Simulation summary

crystal; case; method; remark; result
a-InGaZnO (In:Ga:Zn = 10:1:1); "O atom (bonded to 4 In; 3.57 Å from the defect) at an O vacancy (charge +2; the missing O was bonded to 4 In; nearest metals In at 2.2 Å, In at 2.4 Å, In at 2.7 Å, In at 2.8 Å and In at 3.5 Å)"; DFT (r2SCAN); "such values missed their lab check; a learned potential made the glass"; "¹⁷O quadrupole coupling C_Q (eQV_zz/h) -1.10 MHz; electric field gradient asymmetry parameter 0.72"
reaction Rh(hfac)(CO)2* + O* → Rh(hfac)(CO)* + CO2* on Rh(211) precovered with 5.6 O per nm²; 1.78 nm² cell, hfac: hexafluoroacetylacetonate; harmonic transition-state theory on RPBE//rev-vdW-DF2; "the layer rearranges into a higher form than its reference, and a lower one may exist; the barrier may be too high, as the path starts above the reactants' lowest state; the barrier may be too low, as DFT didn't follow the whole path; may be too fast, as any rise to the separated fragments isn't counted"; "log10 k_fwd (s⁻¹ per site, unit coverages) at 200 °C -11.3; log10 k_fwd (s⁻¹ per site, unit coverages) at 300 °C -7.0; log10 k_fwd (s⁻¹ per site, unit coverages) at 400 °C -4.1"